Simulation summary

compound & space group & case & functional & remark & result \\
\hline
YFe$_2$BSi & I4mm & neutral Si$_{B}$ center, 25-atom supercell & r²SCAN+rVV10 & - & DOS within ~0.4 eV of E$_F$ 0.503 states/eV per atom; spin polarization near the Fermi level 11.78 %; total magnetic moment per cell 20.43 Bohr magnetons; maximum spin magnetic moment on a single atom 2.201 Bohr magnetons \\
BaPtZn3 & I4mm & - & r2SCAN meta-GGA & - & DOS within ~0.4 eV of E$_F$ 0.481 states/eV per atom \\
La$_5$CuBi$_3$ & P6$_3$/mcm & Co$_{Cu}$ center, 1-in-4 replacement & r²SCAN+rVV10 & doubtful: the cells may be in different spin or electronic states, so their differences needn't come from the stated change & DOS within ~0.4 eV of E$_F$ 0.785 states/eV per atom; spin polarization near the Fermi level -1.33 %; total magnetic moment per cell 7.057 Bohr magnetons \\
La$_3$Au$_2$ & Fmmm & - & HSE06 hybrid DFT & - & DOS within ~0.4 eV of E$_F$ 0.879 states/eV per atom; shear modulus (VRH average) 21.09 GPa; VRH Young's modulus 53.18 GPa; Hill-averaged Poisson ratio 0.261; polycrystalline longitudinal sound velocity 2.692 km s⁻¹; transverse elastic wave velocity in the polycrystal 1.531 km s⁻¹ \\
ScCo$_2$C & P6$_2$22 & - & GGA-PBEsol & - & DOS within ~0.4 eV of E$_F$ 0.861 states/eV per atom \\
RhCo3 & P63/mmc & neutral H interstitial, 24-atom cell & HSE06 hybrid DFT & doubtful: the cells may be in different spin or electronic states, so their differences needn't come from the stated change & DOS within ~0.4 eV of E$_F$ 0.347 states/eV per atom; spin polarization near the Fermi level -41.50 %; total magnetic moment per cell 41.28 Bohr magnetons; maximum spin magnetic moment on a single atom 2.228 Bohr magnetons \\
Ti$_5$VGa$_6$ & Immm & neutral Ga$_{Ti}$ center (site 2 of 3), 36-atom supercell & DFT-LDA & - & DOS within ~0.4 eV of E$_F$ 0.670 states/eV per atom \\
rock-salt ZrC & Fm-3m & - & vdW-DF3-opt1 & - & DOS within ~0.4 eV of E$_F$ 0.158 states/eV per atom \\
Nb$_2$Sn$_3$ & Cmce & - & HSE03 & - & DOS within ~0.4 eV of E$_F$ 0.479 states/eV per atom \\
Fe$_3$Co$_3$Ni$_4$ & P3m1 & Cu$_{Ni}$ center (next to 3 Fe and 9 Ni), dopant: Cu, 25% & HLE17 & - & DOS within ~0.4 eV of E$_F$ 0.858 states/eV per atom; spin polarization near the Fermi level -73.31 %; total magnetic moment per cell 14.72 Bohr magnetons; maximum spin magnetic moment on a single atom 2.752 Bohr magnetons \\
Ba$_2$MgGa$_7$ & P-4m2 & Sn$_{Mg}$ center, 1-in-4 replacement & r²SCAN+D3(BJ) & - & DOS within ~0.4 eV of E$_F$ 0.255 states/eV per atom \\
Ti$_4$MoRu$_3$ & P4/mmm & neutral V$_{Mo}$ center, 32-atom supercell & r²SCAN+rVV10 & - & DOS within ~0.4 eV of E$_F$ 0.510 states/eV per atom \\